{"formula": "Ni₃SnBi", "sg": "No. 62", "xc": "r2SCAN+rVV10", "shear modulus [GPa]": 52, "Young's modulus [GPa]": 138}
{"formula": "CaAl₂ThO₆", "sg": "No. 26", "xc": "r2SCAN meta-GGA", "shear modulus [GPa]": 119, "Young's modulus [GPa]": 296}
{"formula": "CsZn₄Ga₅Se₁₂", "sg": "No. 1", "xc": "r2SCAN+rVV10", "shear modulus [GPa]": 24, "Young's modulus [GPa]": 61}
{"formula": "Mg3Hg2Be5F20", "sg": "I41/a", "xc": "r2SCAN meta-GGA", "shear modulus [GPa]": 28, "Young's modulus [GPa]": 76}
{"formula": "TiNi₂Hg₃", "sg": "No. 227", "xc": "r2SCAN meta-GGA", "shear modulus [GPa]": 27, "Young's modulus [GPa]": 75}
{"formula": "KBa₁₄GdSc₁₆O₄₀", "sg": "No. 6", "xc": "r2SCAN meta-GGA", "shear modulus [GPa]": 53, "Young's modulus [GPa]": 135}
{"formula": "TaMo₂B₂", "sg": "No. 127", "xc": "DFT-LDA", "shear modulus [GPa]": 186, "Young's modulus [GPa]": 467}
{"formula": "LaO(NO₃) (lanthanum oxide nitrate)", "sg": "No. 189", "xc": "r2SCAN meta-GGA", "shear modulus [GPa]": 33, "Young's modulus [GPa]": 89}
{"formula": "SnSi₂S₅", "sg": "No. 92", "xc": "r2SCAN+rVV10", "shear modulus [GPa]": 19, "Young's modulus [GPa]": 48}
{"formula": "Ra₂BaLaPd₄", "sg": "No. 25", "xc": "r2SCAN meta-GGA", "shear modulus [GPa]": 14, "Young's modulus [GPa]": 37}
{"formula": "Cr3SiTe3", "sg": "P63/m", "xc": "r2SCAN meta-GGA", "shear modulus [GPa]": 25, "Young's modulus [GPa]": 63}
{"formula": "Zr₂Ge₃", "sg": "No. 59", "xc": "r2SCAN meta-GGA", "shear modulus [GPa]": 76, "Young's modulus [GPa]": 188}